First-principles data

formula & system & functional & remark & result \\
\hline
(101) surface of α-cristobalite SiO2 with 4.9 Q³ silanols/nm² & band of the Hf-S stretch of SH bonded to Hf (mixed with the torsion of SH bonded to Hf; one mode per cell) at the reacting site after the step O-HfBr3* + H2S → O-HfBr2(SH)* + HBr (earlier: HfBr4 binds at O-H and loses Br as HBr), cell area 1.6 nm² & rev-vdW-DF2 & the product may have lower forms & average length of the stretching bonds 2.479 Å \\
uncovered (0001) face of ruthenium & band of the symmetric Ta-Cl stretch of Cl bonded to Ru and Ta (mixed with the Ru-Cl stretch of Cl bonded to Ru and Ta; one mode per cell) at the reacting site after the step TaCl5 → TaCl4* + Cl*, cell area 1.0 nm² & rev-vdW-DF2 & the product may have lower forms & average length of the stretching bonds 2.443 Å \\
β-Si3N4(0001) with 6.0 NH2 and 6.0 NH per nm² & band of the C-H stretch of CH bonded to two C and Ru (the lower in wavenumber of 2 such; 2 modes per cell) at the reacting site after the step Ru(chd)(CO)3 → Ru(chd)(CO)2* + CO (chd = 1,3-cyclohexadiene), 1.5 nm² cell & rev-vdW-DF2 & the product may have lower forms & average length of the stretching bonds 1.098 Å \\
hydroxylated α-Al2O3(0001), with 15.3 bridging OH per nm² & band of the symmetric C-H stretch of CH3 bonded to Si (3 modes per cell) at the reacting site before the step O-SiMe3* + ZnEt2 → O-ZnEt* + SiMe3Et (earlier: SiMe3(NMe2) binds at O-H and loses NMe2 as HNMe2), 1.4 nm² cell & r²SCAN+rVV10 & - & average length of the stretching bonds 1.095 Å; Cartesian spring constant between the bonded atoms along the internuclear axis 29.8 eV/Å² \\
uncovered (111) face of iridium & band of the C-H stretch of CH bonded to two C and Ir (the lower in wavenumber of 2 such; one mode per cell) at the reacting site before the step C5H5* + H* → CpH (earlier: CpH dissociates at a bond to H), cell area 1.0 nm² & r²SCAN+rVV10 & - & average length of the stretching bonds 1.089 Å; Cartesian spring constant between the bonded atoms along the internuclear axis 31.4 eV/Å² \\
bare Mo(110) & band of the symmetric Mo-O stretch of O bonded to C and two Mo (mixed with the skeletal bend at O bonded to C and two Mo; one mode per cell) at the reacting site after the step OMe* → H2C=O* + H* (earlier: OMe is adsorbed alone), 1.1 nm² cell & r²SCAN+rVV10 & the product may have lower forms & average length of the stretching bonds 2.096 Å; Cartesian spring constant between the bonded atoms along the internuclear axis 8.9 eV/Å²; share of the assigned vibration in the band 66 % \\
aminated monoclinic HfO2(001), with 3.8 bridging NH2 and 3.8 bridging OH per nm² & band of the O-H stretch of hydrogen-bonded OH bonded to two Hf (the lower in wavenumber of 2 such; one mode per cell) at the reacting site after the step N-H* + HfCl4 → N-HfCl3* + HCl, 1.1 nm² cell & GGA-PBEsol & the product may have lower forms & average length of the stretching bonds 1.039 Å \\
amorphous InGaZnO4 with 6.9 OH per nm² & band of the C-C stretch of CH3 bonded to C (the lower in wavenumber of 2 such; 2 modes per cell) at the reacting site before the step O-SiH2(NEt2)* + H2O → O-SiH2(OH)* + HNEt2 (earlier: SiH2(NEt2)2 binds at O-H and loses NEt2 as HNEt2), 1.2 nm² cell & GGA-PBEsol & one small patch, and a learned potential made the glass & average length of the stretching bonds 1.519 Å \\